r2SCAN run on CrWAsO [P4/nmm] finished: normalized volume derivative of the magnetic moment, (V/M)(dM/dV) = 0.55, bulk modulus (K) = 106 GPa
r2SCAN run on CrIr2Pd [R-3m] finished: normalized volume derivative of the magnetic moment, (V/M)(dM/dV) = 1.66, bulk modulus (K) = 252 GPa
r2SCAN run on Fe2HfSi2 [Pbcm] finished: normalized volume derivative of the magnetic moment, (V/M)(dM/dV) = 2.64, bulk modulus (K) = 171 GPa
r2SCAN run on AgPd5Mn4 [Pmmm] finished: normalized volume derivative of the magnetic moment, (V/M)(dM/dV) = 0.36, bulk modulus (K) = 139 GPa